Calculated properties

Q: What does HSE06 on r2SCAN geometries give for an O atom (neighbours Ga at 1.87 Å (which has 4 O), In at 2.15 Å (5 O), In at 2.26 Å (5 O), In at 2.27 Å (5 O); 2.49 Å from the defect) at interstitial H (charge -1; as H on metal; nearest metals In at 1.9 Å, In at 2.1 Å, In at 2.8 Å, In at 2.8 Å and Zn at 2.9 Å) in low-density a-InGaZnO4 (ρ = 4.75 g/cm³) (remark: such values missed their lab check; a learned potential made the glass; the structure isn't a minimum in HSE06; usually not the lowest form at this charge)?
A: The ¹⁷O C_Q is 1.91 MHz and the electric field gradient asymmetry parameter is 0.71.